Computed values

Measurements on SiTe (amorphous) find an optical gap of 1.24 eV (mobility edge to mobility edge transition, pump-probe reflectivity). hybrid DFT (HSE06) predicts that silicon monotelluride (SiTe) (space group R3m) has a calculated minimum direct energy gap of 0.47 eV and a calculated SOC-corrected band gap of 0.10 eV.
hybrid DFT (HSE06) gives ZnAgPrAs2 (space group P3m1) (remark: 4f levels left out) a calculated minimum direct energy gap of 0.60 eV and a calculated SOC-corrected band gap of 0.47 eV.
hybrid DFT (HSE06) predicts that MnMgF5 (space group C2/c) has a calculated minimum direct energy gap of 3.08 eV.
hybrid DFT (HSE06) gives SmPO4 (space group P6422) (remark: 4f levels left out) a calculated minimum direct energy gap of 7.16 eV.